AgBaSi (space group No. 71), neutral Si-on-Ag antisite, 24-atom cell
functional: TM
density of states within about 0.4 eV of the Fermi energy: 0.589 states/eV per atom

Ge3Si10Sn (space group No. 160), C-on-Si substitution (site 7 of 10), 1 in 30
functional: GFN1-xTB (tight binding)
density of states within about 0.4 eV of the Fermi energy: 0.123 states/eV per atom

YScPd2 (space group Fm-3m), neutral Y-on-Sc antisite, 32-atom cell
functional: hybrid DFT (HSE06)
density of states within about 0.4 eV of the Fermi energy: 0.509 states/eV per atom

Hf3N8Y5 (space group No. 166), neutral native Hf interstitial, 32-atom cell
functional: WC
density of states within about 0.4 eV of the Fermi energy: 0.231 states/eV per atom

AuO4S (space group No. 82)
functional: DFT (LDA)
remark: doubtful: the average over energy may be far from the value at the Fermi level itself, and can even change the other way
density of states within about 0.4 eV of the Fermi energy: 0.418 states/eV per atom

HfTaSnSe6 (space group P3m1), V substituting for Ta, 1 in 4
functional: DFT (LDA)
remark: doubtful: the average over energy may be far from the value at the Fermi level itself, and can even change the other way
density of states within about 0.4 eV of the Fermi energy: 0.258 states/eV per atom
spin polarisation in the vicinity of the Fermi level: 21.82 %

Ag2InSr5 (space group No. 69), neutral In-on-Ag antisite (site 2 of 2), 32-atom cell
functional: hybrid DFT (HSE06)
remark: doubtful: a label or description may not fit the structure that was computed
density of states within about 0.4 eV of the Fermi energy: 0.639 states/eV per atom

Hf3OZr (space group No. 221), S-on-O substitution, 1 in 8
functional: hybrid DFT (HSE06)
density of states within about 0.4 eV of the Fermi energy: 0.523 states/eV per atom